{"compound": "PdGeBi", "space_group": "C2/m", "method": "r2SCAN meta-GGA", "volume per atom [Å³ per atom]": 22.4}
{"compound": "Nb12Bi3Sb", "space_group": "Fm-3", "method": "DFT (PBEsol)", "DOS near EF (about ±0.4 eV) [states/eV per atom]": 0.668, "E_mix (ref. Nb3Bi and Nb3Sb, both Pm-3n) [meV atom⁻¹]": 0.317}
{"compound": "In2AlAs3", "space_group": "C2221", "method": "HISS", "theoretical lowest direct bandgap [eV]": 1.555}
{"compound": "Ti2InN MAX phase", "system": "Mg replacing Ti, 1-in-16 replacement", "method": "BEEF-vdW", "DOS near EF (about ±0.4 eV) [states/eV per atom]": 0.530}
{"compound": "orthorhombic Bi2Se3", "space_group": "Pnma", "method": "DFT (PBEsol)", "E_f [eV atom⁻¹]": -0.36, "measured": "Bi2Se3 (R-3m): formation enthalpy -140.2 kJ/mol"}
{"compound": "In4Sb4Se3S", "space_group": "Cm", "method": "r²SCAN+rVV10", "remark": "doubtful: it includes the strain energy of another functional's geometry", "E_f [eV atom⁻¹]": -0.42}
{"compound": "Sc3Ru2PdIn3", "space_group": "P-62m", "method": "PET-OMAD-S (machine-learned potential)", "frequency of the lowest Γ-point optical mode (negative values denote imaginary frequencies) [cm⁻¹]": 71.44}
{"compound": "delta-MoN", "space_group": "P63mc", "system": "Ge replacing Mo (site 1 of 2), 1-in-16 replacement", "method": "DFT-LDA", "remark": "doubtful: it includes the strain energy of another functional's geometry", "substitution energy [eV]": 4.45}